First-principles data

Task: estimate the DFT (r2SCAN) result for Zn on the Ti site at the (113) twin boundary in C54 TiSi2 (most stable site, one solute atom per 0.72 nm², with a the shortest axis and c the longest).
Answer: nearest Si neighbour distance from the Zn solute 2.50 Å, nearest Ti neighbour distance from the Zn solute 3.12 Å, atoms-in-molecules (AIM) charge of the Zn solute atom 0.14 e and Voronoi volume of the Zn solute 15.8 Å3